Computed values

Q: What does r2SCAN+rVV10 give for the reaction Ge-Se + NH3 → Ge-NH2 + H-Se of one molecule with one Ge-Se bond in GeSe2 glass (at one 2.4 Å bond picked for a low product, with the attacked Ge bonded to 4 Se, and the leaving Se to 1 Se and 1 Ge at an angle of 108° to the bond, in the product) (remark: a learned potential made the glass)?
A: The d(Ge–Se) between the attacked and leaving atoms is 5.29 Å, the Ge···N separation of the attacked centre and the guest molecule's N is 1.82 Å, the separation between the incoming molecule's N and the transferred H is 2.53 Å and the distance of the transferred hydrogen atom from the leaving selenium atom is 1.48 Å.